Calculated properties

Within r2SCAN+rVV10, CsRbGd2Te4 [#187] is found to have an electron mass (in the ab plane) of 0.55 m_e and an electron mass (along c) of 0.75 m_e.
Within r²SCAN, NbCo2Cu [#123] is found to have a magnetic moment of 0.00 μB/atom.
ScHfNi10 [#47] was studied in r²SCAN, where its theoretical band gap with spin-orbit coupling equals 0.00 eV.
Cu2Pd3Se8 [#12] was studied in HSE, where its theoretical band gap equals 0.00 eV.
Within r²SCAN, Ac4O4(PO4)Cl [#31] is found to have an energy above hull of 2 meV/atom, a cohesive energy of 6.43 eV/atom, a density of 7.30 g/cm³ and a formation energy with spin-orbit coupling of -3.462 eV/atom.
CrOF [#63] was studied in r2SCAN+U+rVV10 shifted to the HSE06 gap, where its onset of direct absorption at 1 per μm equals 4.10 eV, its theoretical onset above band gap equals 0.01 eV, its onset of direct absorption at 10 per μm equals 4.87 eV, its direct absorption at 589 nm equals 0.00 per μm and its efficiency of an ideal solar cell 0.5 μm thick by direct absorption equals 0.0 %.
Within r2SCAN+U, NaV2O5 [#59] is found to have a largest spin moment within a sphere of 0.39 μB and a best other order less best altermagnet of -122 meV per magnetic atom.
Within r2SCAN+rVV10, CsK3U2Te6 [#12] is found to have a theoretical whole band gap of the insulating spin of 2.30 eV.
Ra6Po5 [#12] was studied in r2SCAN+rVV10, where its nearest neighbours (Ra–Po) equals 3.65 Å.
RbAgZn2Cl6 [#15] was studied in r2SCAN+rVV10, where its distance to the next valence band equals 0.00 eV.
Within r2SCAN+U, BaCo4InO7 [P1] is found to have an effective density of valence states at 300 K of 1.3e+20 per cm³, a distance to the next valence band of its spin of 0.09 eV and a distance to the valence top of the other spin of 0.03 eV.
Au5GeBi2 [Cm] was studied in r²SCAN, where its plasma frequency equals 4.32 eV, its rms Fermi velocity equals 6.86 ×10⁵ m/s, its resistivity times mean free path equals 19.2 ×10⁻¹⁶ Ω m², its lowest plasma frequency equals 4.03 eV, its highest plasma frequency equals 4.85 eV and its resistivity times mean free path along best axis equals 15.5 ×10⁻¹⁶ Ω m².
Within r2SCAN+rVV10, ScAsS3 [#62] is found to have a field gradient Vzz (Sc) of -0.47 ×10²¹ V/m², a field gradient's asymmetry (Sc) of 0.68, a quadrupole coupling size (Sc) of 2.51 MHz, a highest NQR line (Sc) of 0.511 MHz, a field gradient Vzz (As) of -13.7 ×10²¹ V/m² and a field gradient's asymmetry (As) of 0.06.
Zr4GeTe4 [#12] was studied in r2SCAN+rVV10, where its states at the Fermi level equals 0.41 per eV per atom.
Sr3Mn2GaO9 [#164] was studied in r2SCAN+U, where its theoretical whole band gap of the insulating spin equals 0.91 eV.
Within r²SCAN, PrPdZn [#189] is found to have a mean Bader charge (Pr) of 1.45 e, a mean Bader charge (Pd) of -1.26 e and a mean Bader charge (Zn) of -0.19 e.
Within r²SCAN, the 119Sn Mössbauer spectrum of Cu3Sn4 [#166] is found to have a mean isomer shift against CaSnO3 or SnO2 of 2.26 mm/s.
Within r²SCAN, AuSb2O6 [#14] is found to have an elastic constant (C44) of 51.9 GPa, an elastic constant (C55) of 61.2 GPa, an elastic constant (C66) of 144 GPa, an elastic constant (C15) of -24.2 GPa, an elastic constant (C25) of -13.7 GPa and an elastic constant (C35) of -21.3 GPa.
Ca2PtIn3 [#194] was studied in r²SCAN, where its width of hyperbolic range equals 0.00 eV and its mean interband ε2 from 800 to 2500 nm equals 30.
Within r²SCAN, ZnIn4 [#139] is found to have a width of hyperbolic range of 0.00 eV and a mean interband ε2 from 800 to 2500 nm of 56.
Within r2SCAN+rVV10, Rb2K2HgAs2 [#166] is found to have an energy above hull of 4 meV/atom, a cohesive energy of 2.02 eV/atom, a density of 3.62 g/cm³ and a formation energy with spin-orbit coupling of -0.550 eV/atom.
C13H9BF2N2O [Cc] was studied in r2SCAN+rVV10, where its electron mass (along b) equals 2.0 m_e and its electron mass (along c) equals 4.6 m_e.
Within r2SCAN+U, PrUO4 [#166] is found to have a formation energy of -3.70 eV/atom.
Within r²SCAN, YSc3S4 [#65] is found to have a field gradient Vzz (Y) of 0.24 ×10²¹ V/m² and a field gradient's asymmetry (Y) of 0.71.